methyl-functionalized amorphous SiO<sub>2</sub> (model of SiOCH) with 2.8 Si-CH<sub>3</sub>/nm² and 1.4 OH/nm², reaction O-[C3H9Si]* + Cu(hfac)2 → O-Cu(hfac)* + [C3H9Si]hfac (Cu(hfac)2 = bis(hexafluoroacetylacetonato)copper) at a full inhibitor layer of (dimethylamino)trimethylsilane (bound by SiMe3(NMe2) + H* → SiC3H9* + C2H7N; 0.7 per nm²), supercell area of 1.45 nm² by r2SCAN+rVV10 (remark: an unconfirmed saddle; one patch of a glass that a learned potential made; the slab may have a lower form) → reacting Si-O distance at the transition state (shorter of two) 1.88 Å, reacting Si-O distance at the transition state (longer of two) 2.22 Å, TS Cu–O distance (reacting, shortest of 3) 1.90 Å, longest reacting Cu–O distance at the TS (of 3) 2.24 Å
bare W(110), reaction MoCp2H2 → MoH(C5H5)2* + H* (MoCp2H2 = bis(cyclopentadienyl)dihydridomolybdenum) at a full inhibitor layer of butanethiol (bound by BuSH → C4H9S* + ½ H2; 6.1 per nm²), less one molecule per cell,, 1.48 nm² cell by r2SCAN+rVV10 (remark: not checked against measurements; from a constrained structure, not a true saddle; other bonds change too; the inhibitors move aside, over an unknown barrier; the reference layer relaxed to a lower form; the top may be a constrained point on the way into the layer) → transition-state energy relative to the separated reactants 1.27 eV, ΔE‡ shift of the TS level by the inhibitor (inhibited − uninhibited, best site on each) 6.34 eV
bare Cu(111), (benzene)(1,3-cyclohexadiene)ruthenium adsorbed, 0.88 nm² cell by transition-state theory on optB88-vdW//r2SCAN+rVV10 (remark: not checked against measurements) → Arrhenius activation energy of molecular desorption at 250 °C 0.71 eV, log10(k<sub>des</sub>/s⁻¹) for molecular desorption at 150 °C 8.6, log10(k<sub>des</sub>/s⁻¹) for molecular desorption at 250 °C 10.2, log10(k<sub>des</sub>/s⁻¹) for molecular desorption at 350 °C 11.3, log10(k<sub>des</sub>/s⁻¹) for molecular desorption at 450 °C 12.0
a-HfO<sub>2</sub> with a surface OH coverage of 6.7 per nm², HfCl4 adsorbed on a full inhibitor layer of phenylphosphonic acid (bound by PhPO3H2 + OH* → PC6H5O3* + H* + H2O; 3.3 per nm²), less one molecule per cell,, supercell area of 1.19 nm² by transition-state theory on HSE06-D3(BJ)//r2SCAN+rVV10 (remark: not checked against measurements; one patch of a glass that a learned potential made; with estimated vibrations) → Arrhenius activation energy of molecular desorption at 250 °C 1.59 eV, log10(k<sub>des</sub>/s⁻¹) for molecular desorption at 150 °C -1.3, log10(k<sub>des</sub>/s⁻¹) for molecular desorption at 250 °C 2.4, log10(k<sub>des</sub>/s⁻¹) for molecular desorption at 350 °C 4.8
clean TiN(100), reaction [C2H5S2]* + Ru(tmm)(CO)3 → [C2H5S2]Ru(tmm)(CO)2* + CO (Ru(tmm)(CO)3 = tricarbonyl(trimethylenemethane)ruthenium) at a full inhibitor layer of 1,2-ethanedithiol (bound by ethanedithiol → C2H5S2* + ½ H2; 3.4 per nm²), less one molecule per cell,, supercell area of 1.78 nm² by r2SCAN+rVV10 (remark: an unconfirmed saddle; the reference layer relaxed to a lower form) → Ru–S distance of the forming or breaking bond in the activated complex 3.14 Å, Ru–C distance of the forming or breaking bond in the activated complex 2.61 Å
Ru(0001) (clean surface), reaction [C8H17S]* + HfCl4 → Cl* + [C8H17S]HfCl3 at a full inhibitor layer of 1-octanethiol (bound by OctSH → C8H17S* + ½ H2; 5.7 per nm²), A = 1.57 nm², P = 10 Pa by transition-state theory on rev-vdW-DF2//r2SCAN+rVV10 (remark: not checked against measurements; from a constrained structure, not a true saddle; the top may be a constrained point on the way into the layer; with estimated vibrations) → Arrhenius E<sub>a</sub> of the reaction from the adsorbed state at 250 °C 3.36 eV, log10 of the rate constant from the adsorbed state in s⁻¹ at 250 °C -20.0, log10 of the reactive uptake coefficient at 250 °C -35.1
Si<sub>0.5</sub>Ge<sub>0.5</sub>(100) with OH on each dimer's Si and H on its Ge, on alternate sides of the row, reaction O-H* + MoO2Cl2 → O-MoO2Cl* + HCl, supercell area of 1.22 nm² by HSE06-D3(BJ)//r2SCAN+rVV10 (remark: r2SCAN+rVV10 missed its lab check on barriers; one random arrangement of the alloy) → transition-state energy relative to the separated reactants -0.34 eV